Simulation summary

Crystal	Symmetry	System	Method	Remark	Result	measured
orthorhombic HgGa₄Sb₄Te	#44	-	HSE06	-	computed min. direct gap 0.61 eV; computed energy gap including spin-orbit interaction 0.36 eV	-
tetragonal Zr₂N	#136	(211) facet	r2SCAN+rVV10	-	γ_surf 2.44 J m⁻²	-
triclinic Ca₂₃Ge₄AsO₃₂	#1	-	HSE06	-	computed electronic band gap 1.58 eV	-
Mg7Ge(CO3)8	R-3	no spin	r2SCAN+U	-	atomic volume 9.6 Å³ per atom	-
monoclinic HfO₂	#14	-	r2SCAN	-	E_ST (hole) 0.407 eV; self-trapped hole (STH) level above E_v 1.36 eV	-
monoclinic CdSnSbP	#9	copper-for-cadmium substitution	a hydrogen-like model (on r2SCAN+rVV10's band mass)	a hydrogen-like estimate	E_A − E_V 0.02 eV; deepest defect level measured from the nearest band edge 0.02 eV	-
orthorhombic SrAg₂GeSe₄	#23	-	HSE06	-	atomic volume 26.0 Å³ per atom	-
CaNb3O6	Immm	(101) surface	r2SCAN	-	γ_surf 0.67 J m⁻²	-
hexagonal Co₃Si	#194	spin polarisation off	r2SCAN	-	computed electronic band gap 0.00 eV	Co3Si (phase not stated): band gap = 0 eV (metallic, no gap)
triclinic Ti₈O₁₅	#2	-	r2SCAN	the magnetic order is undecided	maximum on-site magnetic moment 0.31 μB; magnetic polarization J 0.05 T; Fermi-level spin polarization magnitude 89 %; energy by which FM order is favored over the best competing order -2 meV per magnetic atom	-
orthorhombic AgCuS	#63	-	the RPA on formation and cohesion (on r2SCAN's orbitals)	-	formation energy E_f at the RPA level -0.18 eV per atom; RPA cohesive energy 3.09 eV per atom	-
monoclinic CsGaS₃	#14	-	r2SCAN+rVV10	-	net magnetization 0.00 μ_B/atom	-
rhombohedral TlGe₃SbTe₅	#160	-	r2SCAN+rVV10	-	net magnetization 0.00 μ_B/atom	-
orthorhombic Na₂PdSe₂	#36	-	optB86b-vdW	-	net magnetization 0.00 μ_B/atom	-
orthorhombic Ca₃CuZr₄(AsO₄)₈	#42	-	B3LYP	-	formation enthalpy -2.17 eV per atom	-
Cu2MgSiS4	Pmn21	interstitial Li	the study of a defect (r2SCAN, against HSE06's band edges)	-	formation energy of the defect with the Fermi level at mid-gap, under growth conditions that favour it 1.74 eV; ΔE_f of the interstitial (E_F at mid-gap, μ of the pure element) -0.23 eV	-
Heusler Co₂TiAl	#225	-	r2SCAN	-	crystal density 6.50 g/cm3; energy above the convex hull of competing phases -82 meV per atom; cohesive energy E_c 5.02 eV per atom; density of states at the Fermi energy 0.25 per eV per atom	-
orthorhombic Al₂GeS	#33	-	HSE06	-	formation enthalpy -0.48 eV per atom	-
triclinic Ba₁₅MoP₄₈	#1	-	r2SCAN+rVV10	the magnetic order is undecided	net magnetization 0.03 μ_B/atom	-
AgAu4Sn	C2/m	-	r2SCAN	-	r²SCAN adsorption energy of COOH -0.33 eV; r²SCAN adsorption energy of HCOO -0.89 eV; r2SCAN adsorption energy difference (COOH minus HCOO) 0.563 eV	-
tetragonal TaBe₈Sn₇As₁₆	#82	(103) facet	r2SCAN	-	γ_surf 0.78 J m⁻²	-
orthorhombic La₂CoGaO₆	#51	-	HSE06	-	computed electronic band gap 3.12 eV	-
tetragonal Ca₃SiO₅	#140	-	DD-r2SCANH	-	computed electronic band gap 7.38 eV	-
trigonal Y₃N₂	#164	-	r2SCAN+D4	-	atomic volume 18.3 Å³ per atom	-